[r²SCAN] D022 Ni3V, biaxially strained by -0.75% in the (001) plane (remark: without LO-TO splitting): highest zone-center phonon frequency = 287 cm⁻¹
[HSE06] intermetallic Ta3Pt4Cu (Pmmm, #47) (remark: without LO-TO splitting): highest zone-center phonon frequency = 191 cm⁻¹
[r²SCAN] S3SiZn (R-3, #148) (remark: without LO-TO splitting): highest zone-center phonon frequency = 482 cm⁻¹
[GGA-PBEsol] aluminum tungsten oxide (Al6WO12) (R-3, #148), under 2 GPa pressure (remark: without LO-TO splitting): highest zone-center phonon frequency = 887 cm⁻¹